Calculations on N on O's site next to Ti on Hf's site in HfZrO4 (Pc) (polar orthorhombic phase, Hf and Zr in alternate (001) planes, charge -1, on the O site with 2 Hf at 2.12 to 2.24 Å and 2 Zr at 2.15 to 2.26 Å) with r²SCAN (remark: such values missed their lab check) yield an initial-state EB(defective) − EB(pristine) for O 1s, averaged over 2 atoms 2.2 Å from the defect center of -0.12 eV, a ΔEB(O 1s) w.r.t. perfect bulk (initial-state approx., 1 atom, 2.3 Å from defect center) of -0.34 eV, a ΔEB(O 1s) w.r.t. perfect bulk (initial-state approx., 1 atom, 2.4 Å from defect center) of -0.02 eV, a ΔEB(O 1s) w.r.t. perfect bulk (initial-state approx., 1 atom, 2.6 Å from defect center) of -0.18 eV, a ΔEB(O 1s) w.r.t. perfect bulk (initial-state approx., 1 atom, 2.9 Å from defect center) of -0.17 eV and a ΔEB(O 1s) w.r.t. perfect bulk (initial-state approx., 1 atom, 3.2 Å from defect center) of -0.36 eV.